Computed values

When the (110) Pd$_{4}$P surface (space group I4$_{1}$/a) (5.4 Å film) is calculated with r2SCAN+rVV10, the density of states within about 0.2 eV of the Fermi energy is 0.412 states/eV per atom.
We ran r2SCAN+rVV10 on K$_{2}$NiBr$_{5}$ (space group P4/mmm) (remark: doubtful: the cell's symmetry or starting geometry may have kept it from a lower structure) and found that its density of states within about 0.4 eV of the Fermi energy is 0.201 states/eV per atom, its spin polarization ratio near the Fermi energy is 34.62 % and its maximum local spin moment is 0.284 μB.
When I substituting for Te in Ga4TeSe3 (space group P21/m) (1 in 4) is calculated with HSE06+D3(BJ), the theoretical widest band gap in the vicinity of the Fermi level is 1.185 eV and the theoretical HOMO-LUMO gap is 0.000 eV.
When the (100) Ca$_{2}$CdAsSb surface (space group Cmc2$_{1}$) (6.6 Å film) is calculated with r²SCAN, the surface formation energy is 0.84 J/m².
When PdAu3Cu2In3 (space group P-62m) is calculated with r²SCAN, the density of states within about 0.4 eV of the Fermi energy is 0.330 states/eV per atom.
When RhPt$_{8}$Pd$_{2}$ (space group C2/m) is calculated with PET-OMAD-S (machine-learned potential), the volume is 14.7 Å³ per atom.
When the neutral Y vacancy ($\mathrm{V_{Y}}$) in Mg$_{2}$YPd$_{3}$ (space group P4/mmm) (24-atom cell) is calculated with r²SCAN, the average displacement of first-nearest-neighbor atoms away from the defect site is -0.008 angstrom and the maximum host-atom displacement Δr$_{max}$ is 0.138 angstrom.
We ran r²SCAN on ZrTi$_{2}$Co$_{3}$Cu$_{6}$ (space group Fmmm) and found that its average distance from Ti to its 12 nearest neighbors is 2.598 angstrom.
We ran SCAN+rVV10 on KPbF$_{2}$Br (space group Cmcm) (remark: doubtful) and found that its harmonic average of the effective mass of holes over crystal directions is 2.253 m_0.
When a neutral O vacancy (4-fold site) in SrMgS2O8 (space group R-3) (48-atom cell, from the pure elements) is calculated with HSE, the energy of formation is 3.03 eV.
We ran r²SCAN on ZrCo5 (space group F-43m) and found that its density of states within about 0.4 eV of the Fermi energy is 1.038 states/eV per atom, its spin polarization ratio near the Fermi energy is -62.37 % and its maximum local spin moment is 1.897 μB.
We ran HSE on the (11$\bar{2}$0) AuSn$_{2}$Sb surface (space group R$\bar{3}$m) (8.4 Å film) and found that its electron work function is 4.43 eV.